DFT results

[r2SCAN] BaSrCa2Au (space group P4/mmm, no. 123): principal component of the electric field gradient at the barium site = -7.12 ×10²¹ V/m², asymmetry parameter η of the Ba EFG tensor = 0.00, unsigned quadrupole coupling constant (QCC) of Ba = 40.7 MHz, highest Ba NQR frequency = 20.3 MHz, principal component of the electric field gradient at the strontium site = -0.74 ×10²¹ V/m², asymmetry parameter η of the Sr EFG tensor = 0.00
[r²SCAN+rVV10] RhBi3Te (space group P21/m, no. 11): principal component of the electric field gradient at the rhodium site = -2.42 ×10²¹ V/m², asymmetry parameter η of the Rh EFG tensor = 0.88, principal component of the electric field gradient at the tellurium site = -39.4 ×10²¹ V/m², asymmetry parameter η of the Te EFG tensor = 0.60
[r²SCAN+U] K2Li2PuO4 (space group C2/m, no. 12): principal component of the electric field gradient at the potassium site = 1.42 ×10²¹ V/m², asymmetry parameter η of the K EFG tensor = 0.77, unsigned quadrupole coupling constant (QCC) of K = 2.07 MHz, highest K NQR frequency = 1.13 MHz, principal component of the electric field gradient at the lithium site = 0.093 ×10²¹ V/m², asymmetry parameter η of the Li EFG tensor = 0.05
[r2SCAN] Pd4In3Ga (space group R3, no. 146): principal component of the electric field gradient at the indium site = -8.46 ×10²¹ V/m², asymmetry parameter η of the In EFG tensor = 0.28, unsigned quadrupole coupling constant (QCC) of In = 158 MHz, highest In NQR frequency = 26.2 MHz, principal component of the electric field gradient at the gallium site = -7.63 ×10²¹ V/m², asymmetry parameter η of the Ga EFG tensor = 0.00
[r2SCAN] V3Cr2Fe (space group P4/mmm, no. 123): principal component of the electric field gradient at the chromium site = 1.12 ×10²¹ V/m², asymmetry parameter η of the Cr EFG tensor = 0.00, unsigned quadrupole coupling constant (QCC) of Cr = 4.08 MHz, highest Cr NQR frequency = 2.04 MHz, principal component of the electric field gradient at the iron site = -2.77 ×10²¹ V/m², asymmetry parameter η of the Fe EFG tensor = 0.00
[r²SCAN+rVV10] TlAg2TcBr8 (space group P-1): principal component of the electric field gradient at the thallium site = 18.3 ×10²¹ V/m², asymmetry parameter η of the Tl EFG tensor = 0.77, principal component of the electric field gradient at the silver site = -6.11 ×10²¹ V/m², asymmetry parameter η of the Ag EFG tensor = 0.52, principal component of the electric field gradient at the technetium site = 3.46 ×10²¹ V/m², asymmetry parameter η of the Tc EFG tensor = 0.22
[r2SCAN] Ra2AcOsO6 (space group Fm-3m, no. 225): principal component of the electric field gradient at the radium site = 0.45 ×10²¹ V/m², asymmetry parameter η of the Ra EFG tensor = 0.00, principal component of the electric field gradient at the actinium site = -0.51 ×10²¹ V/m², asymmetry parameter η of the Ac EFG tensor = 0.00, principal component of the electric field gradient at the osmium site = 0.00 ×10²¹ V/m², principal component of the electric field gradient at the oxygen site = 4.04 ×10²¹ V/m²
[r2SCAN] CdGe(PO4)2 (space group C2/m, no. 12): principal component of the electric field gradient at the phosphorus site = -3.10 ×10²¹ V/m², asymmetry parameter η of the P EFG tensor = 0.06
[r2SCAN] VFeP (space group Pnma): principal component of the electric field gradient at the phosphorus site = 1.18 ×10²¹ V/m², asymmetry parameter η of the P EFG tensor = 0.13
[r²SCAN+U] Ca3Cd3CoO8 (space group R-3m, no. 166): principal component of the electric field gradient at the cobalt site = 14.1 ×10²¹ V/m², asymmetry parameter η of the Co EFG tensor = 0.00, unsigned quadrupole coupling constant (QCC) of Co = 143 MHz, highest Co NQR frequency = 30.7 MHz
[r2SCAN] double perovskite Ca2TiSiO6: principal component of the electric field gradient at the calcium site = 0.00 ×10²¹ V/m², principal component of the electric field gradient at the titanium site = 0.00 ×10²¹ V/m², principal component of the electric field gradient at the silicon site = 0.00 ×10²¹ V/m², principal component of the electric field gradient at the oxygen site = 4.97 ×10²¹ V/m², asymmetry parameter η of the O EFG tensor = 0.00, unsigned quadrupole coupling constant (QCC) of O = 3.08 MHz
[r²SCAN+rVV10] Li2InBr3 (space group P-4m2, no. 115): principal component of the electric field gradient at the lithium site = 0.01 ×10²¹ V/m², asymmetry parameter η of the Li EFG tensor = 0.91, unsigned quadrupole coupling constant (QCC) of Li = 0.0094 MHz, highest Li NQR frequency = 0.0053 MHz, principal component of the electric field gradient at the indium site = 0.136 ×10²¹ V/m², asymmetry parameter η of the In EFG tensor = 0.00